Computed values

1. Ru(0001) with 8.9 F per nm² on its terrace, etch step *RuF4 + *F → RuF5(g) (the Ru is an adatom, and takes F from the terrace), 1.01 nm² cell: transition-state theory on r²SCAN+rVV10 (remark: not checked against measurements; the products lie above the transition state) log10 of the rate constant of crossing the barrier in s⁻¹ (from the start of the path, 25 °C) 1.7, log10 of the rate constant of crossing the barrier in s⁻¹ (from the start of the path, 250 °C) 6.7, log10 of the rate constant of crossing the barrier in s⁻¹ (from the start of the path, 600 °C) 9.3
2. clean Si(001)-2x1, one subsurface As just under the site, reaction AsH3(g) → AsH2* + H* (dissociative adsorption) at the two atoms of one dimer (bare Si and bare Si), slab model with a 2.36 nm² lateral cell: transition-state theory on r²SCAN+rVV10 (remark: this method missed its lab check on barriers) log10 of the rate constant of crossing the barrier in s⁻¹ (from the adsorbed state, 800 °C) 10.0, log10 of the rate constant of crossing the barrier in s⁻¹ (from the adsorbed state, 1000 °C) 10.5
3. clean Si(001)-2×1, reaction SiH4(g) → SiH3* + H* (dissociative adsorption) at neighbouring atoms of two dimers in one row (bare Ge and bare Ge), 2.36 nm² cell: transition-state theory on HSE06-D3(BJ)//r²SCAN+rVV10 (remark: r2SCAN+rVV10 missed its lab check on barriers; a state with two lone dangling bonds may have a lower, spin-polarized form) log10 of the rate constant of crossing the barrier in s⁻¹ (from the adsorbed state, 800 °C) 9.1, log10 of the rate constant of crossing the barrier in s⁻¹ (from the adsorbed state, 1000 °C) 9.6
4. H-terminated Si(001)-(2×1) with rebonded SB steps, reaction Si2H6(g) + H* → SiH3* + SiH4(g) (exchange with a surface group; the molecule's Si atom gives one of its own H atoms to the leaving group, and takes the surface's) at a surface Si atom that is rebonded to a step, slab model with a 4.73 nm² lateral cell: transition-state theory on ωB97M-V//r²SCAN+rVV10 (remark: not checked against measurements) log10 of the rate constant of crossing the barrier in s⁻¹ (from the adsorbed state, 800 °C) 3.9, log10 of the rate constant of crossing the barrier in s⁻¹ (from the adsorbed state, 1000 °C) 5.3